Simulation summary

PBE+U run on FeNbO3 [Cmcm] finished: cell length a = 7.672 Å, cell parameter along the b axis = 7.830 Å, lattice constant c = 7.858 Å